DFT results

Calculations on YSc3Al4 (Pmma, No. 51) with DFT-r2SCAN yield a dNN(Sc–Al) of 2.94 angstrom and a dNN(Y–Al) of 3.08 angstrom.
Calculations on HfSnO4 (I41/a) with DFT-r2SCAN yield a dNN(Sn–O) of 1.98 angstrom and a dNN(Hf–O) of 2.12 angstrom.
With r2SCAN+U, we obtain for Na2MnSi2O6 (Pnnm, No. 58) a dNN(Si–O) of 1.60 angstrom, a dNN(Mn–O) of 2.14 angstrom and a dNN(Na–O) of 2.16 angstrom.
Calculations on YAu3Zn2 (P6_3/mmc, No. 194) with DFT-r2SCAN yield a dNN(Au–Zn) of 2.66 angstrom and a dNN(Y–Au) of 3.00 angstrom.
With r2SCAN+rVV10, we obtain for CaYCuTe3 (Cmcm, No. 63) a dNN(Cu–Te) of 2.62 angstrom, a dNN(Y–Te) of 3.05 angstrom and a dNN(Ca–Te) of 3.22 angstrom.
With r2SCAN+rVV10, we obtain for Ba2Np3Se8 (C2/m, No. 12) a dNN(Np–Se) of 2.78 angstrom and a dNN(Ba–Se) of 3.20 angstrom.
Calculations on Ba2Al3Si (Pmm2) with DFT-r2SCAN yield a dNN(Al–Si) of 2.51 angstrom, a nearest-neighbour Al–Al distance of 2.58 angstrom, a dNN(Ba–Al) of 3.60 angstrom and a dNN(Ba–Si) of 3.64 angstrom.
Calculations on C6H6N9Na3O3 (P-62c, No. 190) with r2SCAN+rVV10 yield a dNN(O–H) of 0.97 angstrom, a dNN(C–N) of 1.17 angstrom and a dNN(Na–N) of 2.39 angstrom.
With DFT-r2SCAN, we obtain for SrAcNpN4 (I4mm, No. 107) a dNN(Np–N) of 2.01 angstrom, a dNN(Ac–N) of 2.54 angstrom and a dNN(Sr–N) of 2.59 angstrom.
With DFT-r2SCAN, we obtain for Mg3Rh2Ga2 (R-3m, No. 166) a dNN(Rh–Ga) of 2.52 angstrom, a dNN(Mg–Rh) of 2.79 angstrom and a nearest-neighbour Mg–Mg distance of 2.81 angstrom.
Calculations on RbKAl2Si2 (P4mm) with DFT-r2SCAN yield a dNN(Al–Si) of 2.58 angstrom, a dNN(K–Si) of 3.32 angstrom and a dNN(Rb–Si) of 3.43 angstrom.
Calculations on C14H4S12 (P-1, No. 2) with r2SCAN+rVV10 yield a dNN(C–H) of 1.08 angstrom, a nearest-neighbour C–C distance of 1.33 angstrom and a dNN(C–S) of 1.74 angstrom.